{"compound": "tetragonal LaPtGaN", "space_group": "P4/nmm", "system": "neutral Pt monovacancy, 32-atom supercell", "method": "HSE06", "density of states N(E) averaged over approximately EF ± 0.4 eV [states/eV per atom]": 0.262}